Calculated properties

RPBE predicts that diffusion of the pair of substitutional W and a vacancy on Ni sites along the (011) twin boundary in MnP-type NiSi (remark: not checked against measurements) has a segregation energy from the same defect in bulk NiSi (negative if bound) of -0.44 eV.